LDA run on 2L MoS₂ (R-type, AbA BcB → AbA CaC sliding), under a vertical pressure of 0.5 GPa, sites lettered from the bottom, anions in capitals (remark: not checked against measurements) finished: 2D elastic constant C11 of one layer = 146.7 N/m, 2D elastic constant C12 of one layer = 33.5 N/m
optB86b-vdW run on α-In₂Se₃ homobilayer (both tetrahedrally coordinated sides at the outer surfaces) switching from AbBcA BaCcB to AbBcA CbAaC by interlayer sliding, at -1% biaxial strain, sites lettered from the bottom, anions in capitals (remark: not checked against measurements) finished: 2D elastic constant C11 of one layer = 70.9 N/m, 2D elastic constant C12 of one layer = 30.1 N/m
LDA run on a parallel bilayer of BN sliding from Ab Bc to Ab Ca stacking, at -1% biaxial strain, sites lettered from the bottom, anions in capitals (remark: not checked against measurements) finished: 2D elastic constant C11 of one layer = 318.5 N/m, 2D elastic constant C12 of one layer = 84.0 N/m